r2SCAN+rVV10 gives a Ta atom (bonded to 5 F, and to 3 O of the surface) of intact adsorbed TaF5 on bare (0001) surface of α-Al2O3 (θ = 0.73 nm⁻²) a shortest bond length Ta-F of 1.86 Å, a longest bond length Ta-F of 2.17 Å, a shortest bond length Ta-O (to the surface) of 2.09 Å, a longest bond length Ta-O (to the surface) of 2.22 Å and a height above the adsorbate-free surface's top heavy atom of 1.5 Å.